r²SCAN+U gives MgFeV2O8 (P-1) a total magnetic moment per atom of 0.0 μ_B/atom.

r²SCAN+rVV10 gives Cs4ZnSe3 (P21/m) a total magnetic moment per atom of 0.0 μ_B/atom.

r2SCAN predicts that cubic Cu3Ge (No. 221) has a total magnetic moment per atom of 0.0 μ_B/atom.

r2SCAN predicts that tetragonal Au4Cd2In (No. 139) has a total magnetic moment per atom of 0.0 μ_B/atom.

r2SCAN gives orthorhombic LaTiS3 (No. 62) a total magnetic moment per atom of 0.0 μ_B/atom.

r²SCAN+rVV10 gives cubic LiBa4B3N6 (No. 229) a total magnetic moment per atom of 0.0 μ_B/atom.

r²SCANh predicts that Ag3SBr (Cmcm) has a total magnetic moment per atom of 0.0 μ_B/atom.

r²SCAN+rVV10 gives trigonal Ag12Ti5SnS18 (No. 143) a total magnetic moment per atom of 0.0 μ_B/atom.

r2SCAN predicts that monoclinic Y2GaIrW2O12 (No. 4) has a total magnetic moment per atom of 0.0 μ_B/atom.

r2SCAN predicts that orthorhombic K2MgTe2 (No. 72) has a total magnetic moment per atom of 0.0 μ_B/atom.

r2SCAN gives orthorhombic Nb2SnB2 (No. 71) a total magnetic moment per atom of 0.0 μ_B/atom.

r2SCAN predicts that orthorhombic YGa (No. 63) has a total magnetic moment per atom of 0.1 μ_B/atom.

HSE06 predicts that monoclinic Mn2Cr(BO3)3 (No. 15) has a total magnetic moment per atom of 0.3 μ_B/atom.

r²SCAN+rVV10 gives tetragonal Li2Mg2SbAs (No. 122) a total magnetic moment per atom of 0.0 μ_B/atom.

r²SCAN+rVV10 gives orthorhombic GdMnSc22Te12Se24 (No. 25) (remark: the magnetic order is undecided) a total magnetic moment per atom of 0.2 μ_B/atom.

r²SCAN+rVV10 gives orthorhombic AlPoAt (No. 62) a total magnetic moment per atom of 0.0 μ_B/atom.